Simulation summary

SnGeSi in P-3m1 was studied in r2SCAN meta-GGA, where its min. optical phonon freq. at Γ (imag. as negative) equals 44.18 cm⁻¹.

Within AM05, A15 vanadium-gallium in Pm-3n is found to have an atomic volume of 13.2 Å3/atom.

Within r2SCAN meta-GGA, tetragonal PbGe3 in I-42d (in the unit cell of SnGe3) is found to have an avg. NN distance rNN of 2.500 Å and a mean distance d_avg of the 4 nearest atoms from the Pb site of 2.682 Å.

Within GFN1-xTB (tight binding), rhombohedral Ga7N2P4As in R3m is found to have an atomic volume of 20.1 Å3/atom.